Computed values

N5 Zr6 (C2/m) by r2SCAN → ρ(300 K) for 8 nm × 8 nm wire from r2SCAN 53.8 uOhm cm